Calculated properties

* Co3Cu2Al8 [Cmmm]: DFT (PBEsol) density of states N(E) averaged over approximately E$_{F}$ ± 0.4 eV 0.384 states/eV per atom
* BaPdGe3, (100) film, about 9 Å thick, with Rh for the outermost Pd: hybrid DFT (HSE06) theoretical bandgap 0.00 eV
* Ti$_{10}$Ga$_{6}$N [P$\bar{3}$1m], Nb$_\text{Ti}$ (site 1 of 3), 1 of 20 replaced: DFT (r2SCAN) density of states N(E) averaged over approximately E$_{F}$ ± 0.4 eV 0.808 states/eV per atom
* Na6AsPS8 [Pm]: N12 formation energy -0.73 eV/atom
* ordered Sn$_{0.5}$Ge$_{0.5}$Te [Fdd2], neutral Sn$_\text{Ge}$, supercell of 32 atoms: DFT (r2SCAN) mean radial displacement of the defect's first coordination shell (positive outward) 0.072 angstrom, largest displacement magnitude among host-lattice atoms 0.115 angstrom
* HfPd2Au6, (100) film, about 12 Å thick (on the ordered crystal's own axes), with Cu for the outermost Au: DFT (r2SCAN) electron work function 4.51 eV
* CsCl-type CaHg(110) surface, d$_{slab}$ = 13.1 Å: rev-vdW-DF2 density of states N(E) averaged over approximately E$_{F}$ ± 0.2 eV 0.602 states/eV per atom
* NiAs-type BaO: hybrid DFT (HSE06) theoretical E$_{g}$^dir 3.840 eV [lab value: BaO (NaCl type, Fm-3m): smallest direct gap 3.98 eV (single crystal, 2 K, direct gap at X point)]